CdMnSe₂ (Cm)
functional: GGA-PBEsol
remark: doubtful
hole effective mass (harmonic mean over directions): 0.403 m₀

Pb₂HfZrO₆ (P4/mmm), keeping the Pb₂HfTiO₆ lattice
functional: r²SCAN
hole effective mass (harmonic mean over directions): 0.447 m₀

HfTiO4 (Pmc21), -0.75% biaxial strain in the (100) plane
functional: GGA-PBEsol
hole effective mass (harmonic mean over directions): 3.947 m₀
strain energy E_s: 0.468 meV per atom
mean biaxial stress (tension positive): -0.529 GPa

CdTaVO₆ (P1̄), P1̄ atomic arrangement with 67% mixed pairs
functional: r²SCAN
remark: doubtful
hole effective mass (harmonic mean over directions): 1.439 m₀